- FeSb₂ in #58, started as Pnn2: rVV10 formation energy 0.06 eV/atom; vs observed: formation enthalpy -15.1 kJ/mol (298 K)